DFT results

crystal; space group; case; functional; remark; result
CdInGaSe2Te2; C2, No. 5; pressurized to 4 GPa; r2SCAN+D4; -; theoretical E_gap 1.6 eV
MgBeCd4Se2Te4; C2, No. 5; uniaxial strain ∥ [010]: +1%; GGA-PBEsol; without LO-TO splitting; ω_max(Γ) 424 cm^-1
BaRh3B2; P6/mmm, No. 191; under biaxial strain of -2% in the (0001) plane; mBEEF; -; atomic volume 13 Å³/atom
GaInNAs; Pmn21, No. 31; -; r2SCAN meta-GGA; -; first-shell Ga bond distance (max.) 1.940 Å
Sr3Al2As4; C2/c; -0.75% biaxial strain in the (100) plane; PET-OMat-S (machine-learned potential); -; "total energy per atom referenced to zero strain 0.912 meV per atom; mean biaxial stress (tension positive) -0.706 GPa"
Cd2Be2S3Se; Pmm2, No. 25; -; GGA-PBEsol; -; low-frequency dielectric constant 10
anti-ThCr2Si2-type Gd2BiO2; -; +2% biaxial strain parallel to (001), zero out-of-plane strain; CHGNet 0.3.0 (machine-learned potential); without LO-TO splitting; ω_max(Γ) 409 cm^-1
La2InSi; P4/mmm, No. 123; at the lattice parameters of La2InGa; r2SCAN meta-GGA; -; ρλ along the c-axis 19.72 10⁻¹⁶ Ω m²
Zr2TiSiO8; Imm2, No. 44; -; GGA-PBEsol; -; ΔEf -3.1 eV per atom
Na3AgI3Br; Pm-3m, No. 221; -; HSE06 hybrid DFT; without LO-TO splitting; ω_max(Γ) 149 cm^-1
CsYIn2Cl6; R3; -; DFT-LDA; doubtful: it relaxed to a cell whose proportions differ from the given one's by over 8%; atomic volume 30 Å³/atom
MgPb2SnTe4; P2/m; -; PET-OMat-S (machine-learned potential); -; compression modulus 40 GPa